Q: What does r2SCAN+rVV10 give for N substituting for O (next to 2 Ge) in Ba2CuGe2O7 [P-421m] (1 in 28)?
A: The net spin moment of the cell is 5 μB and the largest spin moment on one atom is 0.717 μB.

Q: What does r2SCAN meta-GGA give for yttrium replacing tungsten in wolframite-type NiWO4 (1/4 substitution) (remark: not the ground state)?
A: The net spin moment of the cell is 5 μB and the largest spin moment on one atom is 1.627 μB.

Q: What does HSEsol give for Al substituting for Mn in In2CuMnS4 [I-42m] (1 in 4)?
A: The net spin moment of the cell is 11.33 μB and the largest spin moment on one atom is 4.219 μB.

Q: What does r2SCAN+D3(BJ)-ATM give for antimony replacing titanium in ordered Hf0.8Ti0.2S2 [P-3m1] (1/4 substitution) (remark: doubtful: the moment doesn't fit the electron count, so bands are partly filled on this k-mesh)?
A: The net spin moment of the cell is 0.771 μB and the largest spin moment on one atom is 0.117 μB.